We ran DFT (r2SCAN) on Al4AuAg3S2Te6 (space group P1, No. 1) and found that its calculated bandgap is 1.33 eV.

When AgPdY2 (space group Fm-3m, No. 225) is calculated with DFT-PBEsol, the heat of formation is -0.59 eV per atom.

We ran DFT (LDA) on a (100) slab of Li2ZrO3 (lithium zirconium oxide) (space group Cmmm, No. 65) (8.4 Å film) (remark: doubtful: it includes the strain energy of another functional's geometry) and found that its surface energy γ is 1.04 J m-2.

We ran r²SCAN+rVV10 on P substituting for Se (next to 4 Hg) in Mg3Hg2Se5 (space group I-4m2) (1 in 25) (remark: doubtful) and found that its substitution energy E_sub is 1.48 eV.

We ran DD-r²SCANH on TaCu2KSe4 (space group Pm, No. 6) and found that its calculated largest energy gap near the Fermi level is 2.945 eV and its calculated highest occupied to lowest unoccupied eigenvalue gap is 2.945 eV.

When a (100) slab of V8N (space group P4_2/mnm, No. 136) (17.2 Å film) is calculated with HISS, the DOS within ~0.2 eV of EF is 0.653 states/eV per atom.

We ran BEEF-vdW on aluminum replacing indium (Al_{In}) (14-fold site) in In3Y2La (space group P4/mmm, No. 123) (1 in 12) (remark: doubtful: it includes the strain energy of another functional's geometry) and found that its substitution energy E_sub is 0.21 eV.

When a neutral Te-on-Se antisite in Cd5Se2Te3 (space group Imm2) (30-atom cell, from the pure elements) is calculated with DFT (r2SCAN), the E_f is 0.39 eV.

When AlB2 (space group P6/mmm) is calculated with DFT (r2SCAN), the DOS within ~0.4 eV of EF is 0.121 states/eV per atom.

We ran OFR2 on gold replacing aluminum (Au_{Al}) (site 1 of 2) in D022 tantalum trialuminide (space group I4/mmm, No. 139) (1 in 27) and found that its DOS within ~0.4 eV of EF is 0.245 states/eV per atom.

We ran r²SCAN+D3(BJ) on a (100) slab of NbRb2O3F (space group I4mm, No. 107) (4.0 Å film) and found that its surface energy γ is 0.59 J m-2.

We ran M06-SX on Ga8Te3Se4S (space group P1, No. 1) and found that its calculated largest energy gap near the Fermi level is 1.199 eV and its calculated highest occupied to lowest unoccupied eigenvalue gap is 1.199 eV.